DFT results

[transition-state theory on r²SCAN+rVV10] hydroxylated α-cristobalite SiO2(101) (single silanols, 4.9 OH/nm²), reaction O-AlMe(OiPr)* + NH3 → O-AlMe(NH2)* + iPrOH (co-reactant's ligand exchange; following O-H* + AlMe2(OiPr) → O-AlMe(OiPr)* + CH4; the grafted Al is bonded to one O and one OH of the surface), 1.63 nm² surface cell (remark: this method missed its lab check on barriers): log10 of the rate constant (s⁻¹) for reaction from the adsorbed state at 400 °C = 8.0